Calculated properties

formula  symmetry  theory  formation energy per atom [eV atom⁻¹]
Au1 Ga1 H4  Cmmm, #65  PBE+D3(BJ)  0.28